DFT results

ZrTbSe$_2$ (R$\bar{3}$m, #166)
functional: r2SCAN meta-GGA
volume: 22.3 A^3/atom

HgBaRbAs (F$\bar{4}$3m, #216)
functional: r²SCAN+rVV10
volume: 32.9 A^3/atom

Sc$_4$Ca$_3$O$_8$ (R$\bar{3}$m, #166)
functional: r2SCAN meta-GGA
volume: 12.6 A^3/atom

W$_2$ZrN$_4$ (Pnnm, #58)
functional: r2SCAN meta-GGA
volume: 11.4 A^3/atom

TaNbO5 (Cc)
functional: r²SCANh
volume: 11.9 A^3/atom

RuSn$_2$In$_4$Si$_2$O$_9$ (I4/mmm, #139)
functional: r²SCANh
volume: 13.5 A^3/atom

Nb$_2$TiCoO$_8$ (C2, #5)
functional: r²SCAN+U
volume: 11.2 A^3/atom

MgInAsSe (R3m)
functional: HSE06 hybrid DFT
volume: 27.7 A^3/atom